Calculated properties

According to rVV10, ordered SnTe0.25S1.75 (P3m1) (-1.5% isotropic strain within the (0001) plane) has a hole mass (harmonic mean over directions) of 0.468 m_e, an energy relative to the unstrained cell of 4.242 meV/atom and a mean in-plane stress, positive in tension of -1.855 GPa. According to MS2, LuCs3F6 (Fm-3m) (remark: doubtful) has a hole mass (harmonic mean over directions) of 5.586 m_e. According to mBJ, Al7P4Sb3 (R3) has a hole mass (harmonic mean over directions) of 0.396 m_e. At the GLLB-SC level, PbCa3Se4 (P4/mmm) shows a hole mass (harmonic mean over directions) of 0.205 m_e. According to vdW-DF2, HfSn3O8 (C222) (remark: doubtful) has a hole mass (harmonic mean over directions) of 4.308 m_e. At the TASK level, H3PSe4 (Cm) shows a hole mass (harmonic mean over directions) of 1.351 m_e. According to TM, Rb2SrCaAsP (Pm) (+3% uniaxial strain along [100], other dimensions held) has a hole mass (harmonic mean over directions) of 1.187 m_e. In experiments on Bi2Se3 (R-3m), the hole mass is 0.25 m_e (1e+19 carriers per cm³, density-of-states, p-type, approximate). According to PBEsol+D3(BJ), Bi2Se3 (P31c) (-1% biaxial strain in the (10-10) plane) (remark: doubtful) has a hole mass (harmonic mean over directions) of 0.680 m_e. According to DFT (r2SCAN), CdSrBa2Te4 (P2/m) has a hole mass (harmonic mean over directions) of 0.379 m_e, a shear modulus (Hill average) of 14.62 GPa, a Young's modulus (Hill average) of 38.44 GPa, a Poisson's ratio (Hill average) of 0.315 and a longitudinal speed of sound in a polycrystal of 3.186 km/s. According to DFT (r2SCAN), MgGa2O4 (Pnma) (+1.12% shear strain between [100] and [010]) (remark: doubtful) has a hole mass (harmonic mean over directions) of 2.629 m_e. At the r²SCAN+SOC level, CdPb4S2Se3 (R-3m) shows a hole mass (harmonic mean over directions) of 0.136 m_e. In experiments on CdS (P63mc) at ambient pressure, the hole mass is 0.8 m_e (300 K). At the r²SCAN+SOC level, CdS (cadmium(II) sulfide) (R3m) (at 1.5 gigapascals) shows a hole mass (harmonic mean over directions) of 0.412 m_e. At the DFT (r2SCAN) level, Ni2Ca5Sr3S12 (R32) shows a hole mass (harmonic mean over directions) of 0.706 m_e. At the DFT-PBEsol level, Ta2BaS6 (C2/m) (+1% isotropic strain within the (100) plane) shows a hole mass (harmonic mean over directions) of 0.485 m_e, an energy relative to the unstrained cell of 0.924 meV/atom and a mean in-plane stress, positive in tension of 0.709 GPa. According to WC, bcc Ar (Im-3m) (remark: doubtful) has a hole mass (harmonic mean over directions) of 3.649 m_e. According to SOGGA, C16H48Ge4Ga2P2 (P-1) (remark: doubtful) has a hole mass (harmonic mean over directions) of 3.926 m_e. According to DFT-PBEsol, ZnCd6S2Se5 (R3m) (-3.6% isotropic strain within the (0001) plane) has a hole mass (harmonic mean over directions) of 0.186 m_e, an energy relative to the unstrained cell of 21.07 meV/atom and a mean in-plane stress, positive in tension of -3.455 GPa. At the HLE17 level, Ga2MgGeO6 (R3) (with the lattice vectors of MgGa2SnO6) shows a hole mass (harmonic mean over directions) of 2.374 m_e. At the DFT (LDA) level, K4CuBr5 (R3m) (remark: doubtful: it relaxed to a cell whose proportions differ from the given one's by over 8%) shows a hole mass (harmonic mean over directions) of 1.343 m_e. At the rVV10 level, BiCrCl6 (C2) (remark: doubtful) shows a hole mass (harmonic mean over directions) of 3.403 m_e. According to DFT (LDA), Hf2GeSiO8 (P-4m2) (+0.5% isotropic strain within the (001) plane) has a hole mass (harmonic mean over directions) of 3.211 m_e. At the r²SCAN+D3(BJ) level, C15H15N3O2 (P-1) (at 3 gigapascals) shows a hole mass (harmonic mean over directions) of 2.157 m_e. According to DFT-PBEsol, LuScCu2O2Se2 (P4mm) (remark: doubtful) has a hole mass (harmonic mean over directions) of 0.475 m_e. At the PBEsol+D4 level, C3H3BrO2 (Cmc21) (at 2 GPa) (remark: doubtful) shows a hole mass (harmonic mean over directions) of 3.139 m_e.